RPBE gives the TaSe2(0001) surface (space group P-3) (slab: large) an E_ads of OOH (RPBE) of 5.35 eV.
RPBE gives the (001) surface of Cu2HgGa (space group P4/nmm) (slab: large) (remark: relaxed again to a volume 10% larger than its try's) an E_ads of OOH (RPBE) of 4.28 eV.